Calculated properties

r2SCAN meta-GGA predicts that a single interstitial In atom in a-Ru46W28N26 (relaxed from the largest voids, site-averaged) (remark: not checked against measurements; a learned potential made the glass; an estimate, as the glass settled further at some sites) has an E_sol vs. bulk In of 0.78 eV. PBEsol (partly with r2SCAN force constants) + T-matrix and Boltzmann transport gives germanium-site gold (AuGe) in zinc-blende Ge0.5Si0.5 (ordered approximant, net defect charge +1 e, 1×10²⁶ defects/m³, e-ph scattering omitted) (remark: the same calculation in r2SCAN missed its lab check on dopants that give free carriers; rough, as its electronic state depends on the k-points; the real, disordered material conducts heat much less well; the force constants are rough) an average rate of phonon scattering by defects at 0.5 THz from bond-stiffness changes alone of 0.88 ns⁻¹, an average rate of phonon scattering by defects at 1 THz from bond-stiffness changes alone of 47 ns⁻¹, an average rate of phonon scattering by defects at 1.5 THz from bond-stiffness changes alone of 300 ns⁻¹, an average rate of phonon scattering by defects at 2 THz from bond-stiffness changes alone of 63 ns⁻¹, an average rate of phonon scattering by defects at 3 THz from bond-stiffness changes alone of 100 ns⁻¹ and an average rate of phonon scattering by defects at 4 THz from bond-stiffness changes alone of 76 ns⁻¹. r2SCAN meta-GGA predicts that diffusion of the pair of substitutional O and a vacancy on N sites along the (0001) twin boundary in WC-type TaN (remark: not checked against measurements) has a defect formation energy at the boundary minus that of the same defect in bulk TaN of -1.77 eV. DD-PBE0 on HSE06 geometries predicts that aluminum-site silver (AgAl) in sapphire (Al2O3) (charge +1, spin 1/2, about C1 symmetry, nucleus: O with 3 Al at 1.85 to 1.99 Å and 1 Ag at 2.12 Å, 2.12 Å from the atom with the most spin) has a ¹⁷O isotropic hyperfine coupling constant of -60.0 MHz, a ¹⁷O anisotropic hfi parameter (A∥ − a)/2 of -42.4 MHz and a site spin magnetisation (Voronoi-cell integration) of 0.241 electrons. GGA-PBEsol gives a 2-atom Sn cluster on Ir(111) (lowest form found, unreacted with the surface) (remark: the same calculation in r2SCAN+rVV10 missed its lab check) an energy per atom to break the cluster up completely into isolated adatoms on the surface of 0.05 eV and a reaction energy for cluster(N) → cluster(N−1) + isolated adatom, all adsorbed of 0.10 eV. HSE06 hybrid DFT gives phosphorus-site boron (BP) in InP (neutral defect with 2 unpaired electrons) (remark: rough, as its electronic state depends on the k-points) a d(B–In) to the closest In atom of 2.33 angstrom, a radial force constant of the shortest B–In pair of 6.1 eV/Å², a 2nd to 4th shortest B–In interatomic distance of 2.37 angstrom and a k_stretch(B–In) for the 2nd–4th closest In atoms to B of 3.1 eV/Å². HSE06 hybrid DFT gives Ir on Si's site in HfSiO4 (I41/amd) a nearest-neighbor Ir-O distance (charge state -5) of 1.96 angstrom and an Ir off-site displacement, q = -5 of 0.78 angstrom. rev-vdW-DF2 predicts that the reaction Si2H6* → 2 SiH3* on Si-terminated NiSi2(111) precovered with 9.5 Cl per nm² (1.15 nm² cell) (remark: this method missed its lab check on clean surfaces' barriers; the surface itself rearranges; the layer rearranges into a higher form than its reference, and a lower one may exist; no saddle, and the path may rise further) has a forward barrier on the proposed reaction coordinate, measured from the adsorbed reactant of 3.53 eV, a height of the proposed path's energy maximum above the individually adsorbed products of 2.55 eV and an apparent barrier along the proposed path, referenced to the gas-phase reactant of 3.26 eV. LAK on r2SCAN geometries gives an O atom (bonded to 1 In and 4 Zn at 2.01 to 2.29 Å) in In-Zn-O in the amorphous phase (In:Zn at. ratio 1:2) (quenched sample no. 6, free of defects) (remark: such values missed their lab check; a learned potential made the glass) a ¹⁷O QCC (C_Q) of 1.44 MHz. RPBE//rev-vdW-DF2 predicts that the reaction 32/5 Ti5Si3(s) + TiCpCl3(g) → 24/5 Ti5Si4(s) + 3/2 TiCl2(s) + 5/2 TiH2(s) + 5 TiC(s) (remark: this method missed its lab check, putting depositions too far uphill) has a reaction energy from total electronic energies of -4.80 eV, a ΔrG at 200 °C, pi = 1 bar for every gas of -3.56 eV, a ΔrG at 300 °C, pi = 1 bar for every gas of -3.21 eV and a ΔrG at 400 °C, pi = 1 bar for every gas of -2.85 eV. HSE06 on r2SCAN geometries predicts that a Zn atom (bonded to 3 O; to 4 O without the defect; 3.78 Å from the defect) at an O vacancy (charge 0; the missing O was bonded to 1 In and 3 Zn; nearest metals Zn at 1.7 Å, Zn at 1.7 Å, Zn at 1.7 Å, In at 2.5 Å and In at 3.4 Å) in In-Zn-O in the amorphous phase (In:Zn at. ratio 1:5) (remark: such values missed their lab check; a learned potential made the glass) has a nuclear quadrupole coupling constant C_Q of ⁶⁷Zn of 55.7 MHz. rev-vdW-DF2 predicts that the band of the umbrella of CH3 bonded to Ga (2 modes per cell) at the reacting site after the step GaMe3 → GaMe2* + Me* on clean Ru(0001) (cell area 1.0 nm²) (remark: such values missed their lab check in r2SCAN+rVV10; the product may have lower forms) has an intensity-weighted mean harmonic frequency of 1137 cm^-1. GGA-PBEsol predicts that 6-atom zinc nucleus on α-cristobalite SiO2(101) bearing 4.9 single (non-geminal) silanols per nm² (unreacted on the surface) (remark: the same calculation in r2SCAN+rVV10 missed its lab check; the flat form isn't level) has a ΔE(upright or heaped − flat-lying) of -0.29 eV. HSE06//r2SCAN+rVV10 gives the removal of one surface atom as Ga(g) on initially bare GaAs(110), after adsorbing 2.2 O per nm² (1.35 nm² cell) (remark: not checked against measurements; a rebuilt layer, which a real surface needn't reach; an upper bound) an energy of removal at the most favourable site found, using surface ligands where any are needed of 6.25 eV. optB86b-vdW on r2SCAN geometries predicts that vacancy-assisted tin migration in RuTi (Pm-3m) (substitutional on the Ru site, paired with V_Ru) (remark: the same calculation in r2SCAN missed its lab check; a structure wasn't relaxed in its final electronic state; an upper bound) has an extrinsic diffusion activation energy (fixed vacancy concentration) of 3.89 eV. r2SCAN meta-GGA gives an O atom (bonded to 1 In, 1 Ga and 2 Zn; 3.32 Å from the defect) at an O vacancy holding one H (charge +1; as H on metal; the missing O was bonded to 2 Ga and 1 Zn; nearest metals Ga at 1.8 Å, Ga at 1.9 Å, Zn at 2.2 Å, Ga at 2.9 Å and Zn at 3.4 Å) in amorphous multicomponent oxide with In, Ga and Zn cations in a mole ratio of 1:3:2 (remark: such values missed their lab check; a learned potential made the glass) a ¹⁷O QCC (C_Q) of 3.59 MHz and an asymmetry parameter η of the electric field gradient tensor of 0.38.